compound & case & theory & remark & frequency ν of the softer of the two P vibrations perpendicular to the diffusion path, host held fixed [cm-1] & P vibrational frequency (higher of two transverse modes, frozen lattice) [cm-1] \\
\hline
transition state for P diffusion into Si/Ti-terminated TiSi(210) & axes b < c < a, 1.0 P atoms/nm², between its most stable site on the surface and that up to 2.15 Å deep & rev-vdW-DF2 & the saddle leads to a state with a displaced host atom & 351 & 373 \\